Calculated properties

With r2SCAN+rVV10, we obtain for the reaction N-H* + SiMe2(nOct)(NMe2) → N-SiMe2(nOct)* + HNMe2 (SiMe2(nOct)(NMe2) = (dimethylamino)dimethyl(octyl)silane) on non-crystalline Si3N4 with 4.3 surface NH2 and 4.3 surface NH per square nanometer (2.33 nm² surface unit cell) (remark: its edge-sharing tetrahedra may be unusually reactive; one patch of a glass that a learned potential made; the slab has a lower form) a bond distance of the new Si-N bond in the final state of 1.74 Å.